DFT results

We ran rev-vdW-DF2 on a two-dimensional crystal of InSnTe (space group R-3m) (N = 2 layers) and found that its ionization energy is 4.94 eV.
We ran vdW-DF-C09 on the (100) surface of RbAu2AsS4 (space group I222) (9.3 Å film) and found that its ionization energy is 5.50 eV.
When the (110) facet of CsAlSe2 (space group Ama2) (8.3 Å thick film) is calculated with DFT-PBEsol, the ionization energy is 5.06 eV.
We ran DFT (LDA) on the (100) facet of γ-tellurium dioxide (10.7 Å thick film) and found that its ionization energy is 6.92 eV.
We ran r²SCAN+rVV10 on a two-dimensional crystal of InSeF (space group C2/m) (N = 2 layers) and found that its ionization energy is 6.41 eV.
We ran DFT (r2SCAN) on the (11-20) facet of Pb2SnSTe2 (space group P-3m1) (4.4 Å thick film) and found that its ionization energy is 4.71 eV.
When a (100) thin film of KMnF3 (potassium manganese fluoride) (about 9 Å thick, with hydrogen in place of the outermost fluorine) is calculated with HSE12, the ionization energy is 5.44 eV.
We ran HISS on a neutral Te vacancy defect in a sheet of ZrTeS4 (simulation box of 36 atoms) and found that its ionization energy is 6.87 eV.
We ran DFT (r2SCAN) on the (010) surface of Ca2MgS3 (space group Immm) (13.8 Å film) and found that its ionization energy is 5.19 eV.
When the (10-10) facet of InAl2P2As (space group P63mc) (10.4 Å thick film) is calculated with MGGAC, the ionization energy is 5.40 eV.
When the (100) facet of tetragonal germanium dioxide (11.1 Å thick film) is calculated with DFT (r2SCAN), the ionization energy is 8.80 eV.
When the (110) facet of BaCaCdAs2 (space group Cmc21) (8.6 Å thick film) is calculated with TASK, the ionization energy is 2.81 eV.
We ran DFT-PBEsol on the (100) facet of ferruccite (sodium tetrafluoroborate) (space group Cmcm) (10.2 Å thick film) and found that its ionization energy is 9.40 eV.
We ran DFT-PBEsol on the (100) facet of SrReO3 (space group C2/m) (12.3 Å thick film) and found that its ionization energy is 3.23 eV.
When the (100) facet of Pb4SnSe2Te3 (space group I4mm) (8.9 Å thick film) is calculated with DFT-PBEsol, the ionization energy is 4.50 eV.
We ran hybrid DFT (HSE06) on the (10-10) facet of NaLuO2 (space group R-3m) (9.5 Å thick film) and found that its ionization energy is 3.59 eV.